Ba8V7O22 (barium vanadium oxide) (C2/m), (001) facet, Ba termination above O, from the bulk band edges by HSE06 (remark: The ionisation energy lies outside the usual range, so it may be wrong) -> conduction band minimum below the vacuum level 0.68 eV
Ca-Ni-Sn compound CaNi4Sn2 (I4/mcm), single indium impurity atom by r2SCAN (remark: it replaces Sn; with a chemical potential of -0.72 eV for the replaced atom) -> dissolution energy from the elemental solute -0.32 eV